Calculations on LiAg2 (space group P-3m1) with PET-OMAD-S (machine-learned potential) yield a shear modulus (VRH average) of 29.73 GPa, a VRH-averaged elastic modulus E of 77.91 GPa, a stiffness matrix element C11 of 134.2 GPa, a stiffness matrix element C12 of 58.88 GPa, a stiffness matrix element C13 of 28.61 GPa and a stiffness matrix element C33 of 121.4 GPa.

With DFT (PBE), we obtain for WMoTe4 (space group P21/m) (remark: doubtful: it includes the strain energy of another functional's geometry) a ΔEf of -0.11 eV atom⁻¹.

Calculations on a neutral tantalum-on-tungsten antisite defect (TaW) in TaWN2 (space group Imm2) (32-atom simulation cell) with r2SCAN meta-GGA yield an electronic density of states near the Fermi level (within about 0.4 eV) of 0.331 states/eV per atom.

Calculations on WSSe (space group P-3m1) with PET-MAD-S 1.6+D3(BJ) (machine-learned potential) yield an average volume per atom of 19.3 Å^3/atom.

With MACE-MPA-0+D3(BJ) (machine-learned potential), we obtain for the neutral silicon vacancy (VSi) (site 2 of 2) in GeSi3O8 (space group C2/m) (36-atom host supercell, chemical potentials taken from the elemental phases) an energy of formation of 13.93 eV.

With DFT (PBE), we obtain for MoRu2Al (space group Fm-3m) an electronic density of states near the Fermi level (within about 0.2 eV) of 0.898 states/eV per atom and a ⟨vF⟩ of 2.521 10⁵ m/s.

Calculations on the (11-20) surface of In2AlP2As (space group P3m1) (6.2 Å film) with PW91 yield an IP of 5.26 eV.

With PET-MAD-S 1.6 (machine-learned potential), we obtain for a WMo(010) slab (space group Cmmm) (t_film = 6.7 Å) a surface energy σ of 3.27 J m⁻².

With PET-MAD-S 1.6 (machine-learned potential), we obtain for an Al4As3F3(010) slab (space group Cm) (t_film = 7.9 Å) a surface energy σ of 0.61 J m⁻².

Calculations on Sc3Al2InN6 (space group Cm) with DFT (PBEsol) yield a ρ_calc of 5.107 g/cm^3, a mean nearest-neighbor separation of 2.130 Å, a length of lattice vector a of 13.52 Å, a unit cell dimension b of 3.092 Å, a lattice parameter c of 6.206 Å and a lattice parameter β (conventional cell) of 103.6 deg.

With DFT (PBEsol), we obtain for InGaAl2O6 (space group Cm) an average volume per atom of 10.8 Å^3/atom.

With DFT (PBE), we obtain for Al substituting for Cd in Pd5CdSe (space group P4/mmm) (1 in 4) an electronic density of states near the Fermi level (within about 0.4 eV) of 0.365 states/eV per atom.

With PBEsol+D3(BJ), we obtain for the neutral lithium interstitial (Li_{i}) in α-MgCl2 (space group R-3m) (36-atom simulation cell) a theoretical largest gap near EF of 5.477 eV and a theoretical energy of the lowest unoccupied state relative to the highest occupied state of 0.000 eV. When undoped MgCl2 (R-3m) is measured, the band gap is 9.2 eV.

With r2SCAN meta-GGA, we obtain for Sn substituting for Hf in HfZrTiN3 (space group P3m1) (1 in 4) an electronic density of states near the Fermi level (within about 0.4 eV) of 0.349 states/eV per atom.

With DFT (PBE), we obtain for a W3Mo4(001) slab (space group C2/m) (t_film = 10.5 Å) a surface energy σ of 3.17 J m⁻².

Calculations on a 2D sheet of HfVS4 (space group P2/m) (layer number N = 1) with PBE+D3(BJ) yield a net magnetic moment μ of 0.17 Bohr magnetons per atom.

Calculations on a SiGe(10-10) slab (space group R-3m) (H-passivated thin film, t = 6.9 Å) with MACE-MPA-0 (machine-learned potential) yield a surface formation energy with respect to the bulk and H2 molecules of 0.311 J m⁻².

With MACE-MPA-0 (machine-learned potential), we obtain for a tellurium substitutional on bromine (TeBr) (next to 1 Cr and 2 Cu) in CuCrBr4 (space group P2/m) (site fraction 1/16) (remark: doubtful: it includes the strain energy of another functional's geometry) an energy of substitution of 1.15 eV.

With DFT (PBE), we obtain for a neutral molybdenum-on-titanium antisite defect (MoTi) in Ti2WMoAl12 (space group I4/mmm) (32-atom host supercell, chemical potentials taken from the elemental phases) (remark: doubtful: it includes the strain energy of another functional's geometry) an energy of formation of 0.39 eV.

Calculations on Sr2Bi2O4BrCl (space group Amm2) with DFT (PBE) yield a mean interatomic distance between chlorine and its 20 nearest neighbouring atoms of 3.768 Å.

With DFT (PBEsol), we obtain for a (010)-oriented slab of HfWO4 (~10 Å slab cut parallel to the {110} planes of the tetragonal parent structure) a theoretical energy band gap of 0.00 eV.

With PBE+D3(BJ), we obtain for a sheet of 6R-TaS2 (space group R3m) (3 layers) an energy of cleavage of 0.72 J m⁻².

With DFT (PBEsol), we obtain for Sc substituting for Ta in TaNbC2 (space group R-3m) (1 in 8) an energy of substitution of -0.82 eV.

With DFT (PBEsol), we obtain for a sulfur substitutional on nitrogen (SN) in rock-salt AlN (site fraction 1/16) a theoretical largest gap near EF of 3.151 eV and a theoretical energy of the lowest unoccupied state relative to the highest occupied state of 0.000 eV. Experiment gives undoped AlN (P63mc) a band gap of 6.02 eV.

Calculations on Ag2Al2Se3S (space group C2) with DFT (PBEsol) yield a mean interatomic distance between selenium and its 4 nearest neighbouring atoms of 2.515 Å and a mean interatomic distance between sulfur and its 4 nearest neighbouring atoms of 2.381 Å.

Calculations on a neutral W vacancy in K2WO4 (space group C2/m) (28-atom cell) with r2SCAN meta-GGA yield a cell spin magnetic moment of 6 Bohr magnetons and a maximum local spin moment of 1.435 Bohr magnetons.

Calculations on the neutral oxygen interstitial (O_{i}) in Ti3AlC (space group Pm-3m) (40-atom simulation cell) with DFT-LDA yield an electronic density of states near the Fermi level (within about 0.4 eV) of 0.652 states/eV per atom.

Calculations on an antimony substitutional on selenium (SbSe) (site 2 of 3) in Pb4SnSe5 (space group R-3m) (site fraction 1/20) with DFT (PBEsol) yield a theoretical energy of the lowest unoccupied state relative to the highest occupied state of 0.000 eV.

Calculations on a Fe2CoNiB2(110) slab (space group Fmm2) (t_film = 5.3 Å) with DFT (PBE) yield a net magnetic moment μ of 0.97 Bohr magnetons per atom.

With rev-vdW-DF2, we obtain for a Sc2AlN3(110) slab (space group I4/mmm) (t_film = 11.0 Å) an IP of 3.92 eV.

Calculations on the (100) surface of FePtPd2Ni2 (space group C2) (6.5 Å film) with MACE-MPA-0 (machine-learned potential) yield a surface energy σ of 1.52 J m⁻².

With DFT (PBEsol), we obtain for the (0001) surface of ilmenite CdSnO3 (space group R-3) (20.0 Å film) an IP of 6.41 eV.